formula	space group	case	theory	result
CdZn3O4	P3m1	-	HSE06	complexity factor of the electrons in HSE06 1; electron mass in HSE06, in the lightest direction 0.23 mₑ; electron mass in HSE06, in the heaviest direction 0.25 mₑ; least vertical distance from the electrons' band to the next, near its edge, in HSE06 2.36 eV; assured complexity factor of the electrons in HSE06 1; assured density-of-states mass of the electrons in HSE06 0.24 mₑ
GdKSe4	P4/nbm	-	r2SCAN	magnetic moment 0.00 μB per atom
O6Sc3Y	P2_1/m	Si at an interstitial site	the study of a defect (r2SCAN, against HSE06's band edges)	defect's formation energy in mid-gap, under the growth that favours it -0.35 eV; interstitial's formation energy in mid-gap, from its element -0.35 eV
As2Ni2SrZr	P6_3/mmc	-	r2SCAN	magnetic moment 0.00 μB per atom